Calculated properties

With vdW-DF3-opt2, we obtain for CaY2SnC [P4/mmm] a volume of 23.3 Å³/atom.
With HSE, we obtain for tetragonal Ni6SnTa [No. 123] (+2% biaxial strain parallel to (110)) a density of states within about 0.2 eV of the Fermi level of 0.436 states/eV per atom, an energy relative to the unstrained cell of 11.38 meV/atom and a mean in-plane stress, positive in tension of 7.065 GPa.
Calculations on rhombohedral AgGaMg2 [No. 160] with GGA-PBEsol yield a volume of 18.5 Å³/atom.
With GGA-PBEsol, we obtain for monoclinic FO3SSb [No. 11] a density of 3.590 g/cm³, a mean distance to the nearest neighbour of 1.688 Å, a lattice constant b of 6.810 Å, a lattice constant c of 6.422 Å and a mean distance from Sb to its 7 nearest neighbours of 2.396 Å.
With PET-MAD-S 1.6 (machine-learned potential), we obtain for rhombohedral Cd5MgSSe5 [No. 146] (remark: without LO-TO splitting) a highest zone-center phonon of 282 cm-1.
With r²SCAN50, we obtain for Ba4Se2STe [Pmmm] (remark: doubtful: it includes the strain energy of another functional's geometry) an energy of mixing from Ba4Se3Te and Ba4S3Te in the Pmmm structure of -5.023 meV/atom.
Calculations on tetragonal MoNi2Pt [No. 119] with MACE-MPA-0 (machine-learned potential) yield a lowest optical phonon at the zone centre (negative if imaginary) of 145.7 cm⁻¹.
With PET-OMat-S (machine-learned potential), we obtain for rhombohedral NNb2 [No. 166] (P = 8 GPa) a lowest optical phonon at the zone centre (negative if imaginary) of 143.9 cm⁻¹.